When Cd on Rh's site in RhSi (Pnma) (rich limits set by the pure elements or spontaneous vacancies, ignoring other compounds) is calculated with RPBE on r2SCAN geometries (remark: not checked against measurements), the dissolution energy of Cd from bulk Cd (Rh-rich) is 2.80 eV and the dissolution energy of Cd from bulk Cd (Si-rich) is 1.22 eV. We ran r2SCAN+rVV10 on the band of the O-H stretch of hydrogen-bonded OH bonded to Si (the lower in wavenumber of 2 such; one mode per cell) at the reacting site after the step Hf-O-H* + ZnEt2 → Hf-O-ZnEt* + C2H6 (earlier: HfCl4 binds at O-H and loses Cl as HCl, then H2O replaces the grafted group's Cl with OH, releasing HCl (three times)) on hydroxylated α-cristobalite SiO2(101) (single silanols, 4.9 OH/nm²) (1.6 nm² surface cell) (remark: the product may have lower forms) and found that its average interatomic distance in the bonds that stretch is 1.003 angstrom, its Cartesian IFC between the bonded atoms in the bond direction is 31.6 eV/Å² and its H···O hydrogen-bond length is 1.60 angstrom. When a surface Ir atom (bonded to 9 Ir, and to Co of the adsorbate; 1.2 Å below the adsorbate-free surface's top heavy atom) beside intact adsorbed CoCp(CO)2 on p(2×2)-O/Ir(111) (0.25 ML, fcc hollow) (0.98 nm⁻² coverage) is calculated with RPBE ΔSCF on r2SCAN+rVV10 geometries (remark: its lab check passed, but had no case like this; at best metastable, as a reacted form is lower; a bond of the surface opens), the Ir 4f7/2 binding energy (referenced to the Fermi level, calibrated to one measured line) is 60.30 eV and the ΔBE(Ir 4f7/2) vs. the substrate peak is -0.51 eV. When wz-AlN:Zn,Hf with 8.33% Zn and 8.33% Hf as percentages of all cation sites ((0001) film, +1% biaxial strain, one Al40Zn4Hf4N48 SQS, lowest-barrier unconstrained switching path found, 48 f.u.) is calculated with LDA (remark: not checked against measurements), the ΔEsw (switching barrier) is 77.5 meV per formula unit. We ran RPBE//r2SCAN+rVV10 on the reaction Zn* + 2 F* + 2 SiBr4(g) → ZnBr2(g) + 2 SiFBr3(g) at the added Zn atom (originally bonded to 5 F) on (110) surface of ZnF2 with one extra ZnF2 unit (1.65 nm² supercell) (remark: r2SCAN+rVV10 missed its lab check on which materials etch) and found that its overall reaction energy per removed atom is -1.75 eV. When a substitutional Y impurity at the Zr site complexed with an O monovacancy in monoclinic zirconium oxide (charge 0, spin 1/2, on the O site with 3 Zr at a mean 2.09 Å, about C1 symmetry, nucleus: Zr with 7 O at 2.06 to 2.27 Å, 3.4 Å from the atom with the most spin) is calculated with DD-PBE0 on HSE06 geometries (remark: hardly checked against measurements for such a metal; much of the isotropic part may be the PAW potential's error; the isotropic part is numerically unsure by about 3 MHz; the orbital term is left out, and may be large; the isotropic part lacks core polarization), the ⁹¹Zr isotropic hyperfine coupling constant is -8.36 MHz. We ran HSE06 on r2SCAN geometries on an O atom (bonded to 3 In; 3.25 Å from the defect) at an O vacancy (charge 0; the missing O was bonded to 2 In and 2 Ga; nearest metals In at 1.9 Å, Ga at 1.9 Å, Ga at 2.4 Å, In at 2.4 Å and In at 3.6 Å) in a-In–Ga–Zn–O with cation ratio In:Ga:Zn = 2:3:1 (remark: such values missed their lab check; a learned potential made the glass) and found that its ¹⁷O quadrupolar coupling constant C_Q is 5.73 MHz. When the gas-phase ion-pair formation e⁻ + Se(OH)(OtBu) → Se(OtBu)⁺ + OH⁻ + e⁻ is calculated with B2GP-PLYP-D3(BJ)//ωB97X-D3(BJ) (remark: not checked against measurements), the Eth (thermochemical, 0 K) is 9.17 eV. When the reaction O-H* + O-Ga(OH)2* → (O)2Ga(OH)* + H2O (condensation; following O-H* + GaMe3 → O-GaMe2* + CH4 and then O-GaMe2* + H2O → O-GaMe(OH)* + CH4 and then O-GaMe(OH)* + H2O → O-Ga(OH)2* + CH4; the grafted Ga is bonded to one O and one OH of the surface) on hydroxylated m-HfO2(-111) (2.3 terminal OH nm⁻², 2.3 bridging OH nm⁻²) (1.31 nm² supercell) is calculated with r2SCAN+rVV10 (remark: not checked against measurements), the activation energy barrier (Ea) is 1.29 eV, the reverse barrier height with respect to the products in their adsorbed state is 0.30 eV and the overall kinetic barrier for reaction and desorption (largest cumulative climb between any state and a later one) is 2.13 eV. We ran r2SCAN on HSE06 geometries on a substitutional Al impurity at the Si site complexed with a substitutional Y impurity at the Zr site in zircon (ZrSiO4) (charge -1, spin 1/2, about Cs symmetry, nucleus: Si with 4 O at 1.62 to 1.63 Å, 3.41 Å from the atom with the most spin) and found that its net unpaired spin inside the atomic Voronoi polyhedron is -0.001 electrons. When an O atom (neighbours Zn at 1.97 Å (which has 4 O), Zn at 2.07 Å (5 O), In at 2.08 Å (5 O), In at 2.29 Å (5 O); 2.93 Å from the defect) at an O vacancy (charge 0; the missing O was bonded to 1 In and 3 Zn; nearest metals Zn at 1.7 Å, Zn at 1.8 Å, In at 2.2 Å, Zn at 2.7 Å and In at 3.0 Å) in amorphous indium zinc oxide with an atomic In:Zn ratio of 1:2 is calculated with r2SCAN with half a core hole (remark: such values missed their lab check; a learned potential made the glass; it may ionize in a larger cell; includes a lasting rearrangement of the glass), the O K-edge onset energy relative to that of the same atom in the defect-free cell is -0.27 eV and the centre-of-gravity shift of the O K-edge absorption spectrum with respect to the same atom in the defect-free cell is 0.12 eV. When a substitutional C impurity at the N site complexed with a substitutional S impurity at the N site in BN (boron nitride) (F-43m) (charge 0, atom: B with 1 C at 1.54 Å, 2 N at 1.55 Å and 1 S at 1.78 Å, 1.5 Å from the defect) is calculated with PBEsol ΔSCF on r2SCAN geometries (remark: such values missed their lab check, which had only other elements), the binding-energy shift of the B 1s photoemission peak from its position in the defect-free material is -1.31 eV.